crystal & case & theory & remark & dopant formation energy with bixbyite Gd2O3 as source and monoclinic HfO2 as sink [eV per Gd] \\
\hline
free-standing (111) slab of polar orthorhombic (Pca21) HfO2 with 6 cation layers & polar axis c, with 1 × (OH⁻ added on the positive face and H⁺ added on the negative face), doped with 2 Gd for Hf and 1 O vacancy per 45 Å² cell, dopants in the outermost cation layer at the polarization's negative face & one-shot HSE06 on r2SCAN+rVV10 orbitals and geometries & not checked against measurements; includes a lasting rearrangement of the host & -0.513 \\